| Formula | Space group | Case | Method | Remark | Result | experiment |
|---|---|---|---|---|---|---|
| AgLiC2 | P-6m2, no. 187 | -3% isotropic strain within the (0001) plane | r2SCAN | - | electron effective mass 0.30 m_e | - |
| D019 SnV3 | - | -1.5% isotropic strain within the (0001) plane | PBEsol | - | density of states within about 0.2 eV of the Fermi level 1.409 states/eV per atom; energy relative to the unstrained cell 6.451 meV/atom; mean in-plane stress, positive in tension -4.523 GPa | - |
| Sn3As2Se3Te3 | C2/m, no. 12 | constrained to the Sn3Sb2Se3Te3 lattice | PBEsol | - | density of states within about 0.4 eV of the Fermi level 0.397 states/eV per atom | - |
| Bi2O2Te | I4/mmm, no. 139 | - | SevenNet-0 (machine-learned potential) | - | shear modulus (Hill average) 30.52 GPa; Young's modulus (Hill average) 79.10 GPa; elastic constant C11 112.9 GPa; elastic constant C12 65.38 GPa; elastic constant C13 40.63 GPa; elastic constant C33 80.57 GPa | - |
| C18H16Cl2N4Pd | P-1, no. 2 | at 1 GPa | EV93 | doubtful | electron effective mass 9.12 m_e | - |
| TiZn2Al5 | C2/m | -1% biaxial strain in the (010) plane | optPBE-vdW | - | density of states within about 0.2 eV of the Fermi level 0.336 states/eV per atom | - |
| C8H8I4 | P21/c, no. 14 | +3% strain applied along the [010] axis | r2SCAN+D3(BJ) | - | volume 16 Å³/atom | - |
| Co4VTi | F-43m, no. 216 | - | r2SCAN | - | density 7.598 g/cm³; mean distance to the nearest neighbour 2.478 Å; lattice constant a 6.638 Å; mean distance from the V site to its 16 nearest neighbours 2.782 Å | - |
| Zn2CaCs2S4 | C2/m, no. 12 | +1% strain applied along the [010] axis | DSH+SOC | - | calculated smallest direct gap 4.493 eV | - |
| NiPt2Fe | P4/mmm, no. 123 | +1.5% isotropic strain within the (001) plane | LDA | - | magnetic moment 1.2 μB/atom | - |
| 1T''-VTe2 | C2/m, no. 12 | -1% isotropic strain within the (010) plane | BEEF-vdW | - | volume 25 Å³/atom | - |
| N-Nb2O5 | C2/m, no. 12 | -1.2% isotropic strain within the (001) plane | r2SCAN+rVV10 | - | electron effective mass 0.71 m_e | unstrained Nb2O5 (phase not stated): electron mass = 3 m_e (density-of-states) |
| AuAsS | Pca21, no. 29 | +1.5% isotropic strain within the (001) plane | HSE06+D3 | - | calculated smallest direct gap 1.343 eV; energy relative to the unstrained cell 3.122 meV/atom; mean in-plane stress, positive in tension 1.556 GPa | - |
| AlGa4In3P8 | Pm, no. 6 | - | r2SCAN | - | density 4.188 g/cm³; mean distance to the nearest neighbour 2.394 Å; lattice constant a 6.546 Å; lattice constant b 3.960 Å; lattice constant c 13.74 Å; β of the conventional cell 90.03 ° | - |
| BiAs2ScSe2Te4 | Pm | - | r2SCAN+rVV10 | - | formation energy -0.4 eV/atom | - |
| Ge3C2 | I-4m2, no. 119 | at 4 GPa | r2SCAN+rVV10 | - | density of states within about 0.2 eV of the Fermi level 0.293 states/eV per atom | - |
| SnTi4Se10 | P-3m1, no. 164 | - | rev-vdW-DF2 | - | density of states within about 0.4 eV of the Fermi level 0.378 states/eV per atom | - |
| Mn3PdPt2 | P3m1, no. 156 | - | rMS-RPBEl | not the ground state | calculated band gap 0.0 eV | - |
| Y6As5S | C2/m, no. 12 | +2% isotropic strain within the (001) plane | PBEsol | - | density of states within about 0.4 eV of the Fermi level 0.172 states/eV per atom; energy relative to the unstrained cell 8.074 meV/atom; mean in-plane stress, positive in tension 2.868 GPa | - |
| C9H4Cl3IO | P-1, no. 2 | at 1.5 GPa | r2SCAN+D3(BJ) | - | hole mass (harmonic mean over directions) 2.259 m_e | - |
| FeCoNi6 | Cmcm | - | MACE-MPA-0 (machine-learned potential) | - | volume 11 Å³/atom | - |
| Ni6Pt2Fe6PdCo | Cm, no. 8 | - | r2SCAN | - | magnetic moment 1.6 μB/atom | - |
| Pd5Re | Cmmm, no. 65 | -2.4% isotropic strain within the (001) plane | optPBE-vdW | - | volume 15 Å³/atom | - |
| Fe7Ni | Fm-3m | - | HSE06 | not the ground state | density of states within about 0.2 eV of the Fermi level 0.589 states/eV per atom; spin polarisation near the Fermi level -58.97 %; largest spin moment on one atom 3.221 μB | - |